RPBE//rev-vdW-DF2 run on reaction SiF₄* → SiF₃* + F* on Ru/Si-terminated CsCl-type RuSi(110) precovered with 3.1 Cl per nm², 0.97 nm² cell (remark: DFT didn't follow the whole path) finished: reverse activation barrier from the separately adsorbed products = 1.22 eV, TS energy vs. gas-phase reactant = 1.32 eV
rev-vdW-DF2 run on CH₃C(CH₃)CH₃* dissociation to CH₃C(CH₂)CH₃* + H* over Si-precovered, Si-terminated tetragonal WSi₂(112) (14.5 adatoms/nm²), 1.24 nm² cell (remark: this method missed its lab check on clean surfaces' barriers; the surface itself rearranges; an adsorbed state may be short-lived; the layer rearranges into a lower form than its reference; the search may have missed a lower arrangement of the layer) finished: reverse activation barrier from the separately adsorbed products = 2.34 eV
RPBE//rev-vdW-DF2 run on the reaction AlH(CH3)2* → Al(CH3)2* + H* on Al/Ni-terminated NiAl(110) precovered with 22.4 Ni per nm², 0.94 nm² cell (remark: an adsorbed state may be short-lived) finished: reverse activation barrier from the separately adsorbed products = 0.32 eV
RPBE//rev-vdW-DF2 run on decomposition of SiH₂I₂* to SiH₂I* + I* over silicon-terminated NiSi₂(111) with preadsorbed nickel (15.6 atoms/nm²), 1.15 nm² cell finished: reverse activation barrier from the separately adsorbed products = 0.84 eV, TS energy vs. gas-phase reactant = -1.23 eV
r²SCAN+rVV10//rev-vdW-DF2 run on surface reaction NH₃_ads → NH₂_ads + H_ads on Mo(110) with 12.5 × 10¹⁴ cm⁻² of preadsorbed CO, 1.12 nm² cell (remark: the same calculation in rev-vdW-DF2 missed its lab check on clean surfaces' barriers) finished: reverse activation barrier from the separately adsorbed products = 1.51 eV